Computed values

Compound & System & Method & Remark & E_vac(modified) − E_vac(unmodified), each relative to the potential deep in the slab [eV] \\
\hline
Si(111) slab with I surface coverage of 10.4 atoms per square nanometre, built from the bare (2×2) surface with adatoms and rest atoms & 1.53 nm² supercell & r²SCAN+rVV10 & a rebuilt layer, which a real surface needn't reach; this method missed its lab check on level shifts & 0.52 \\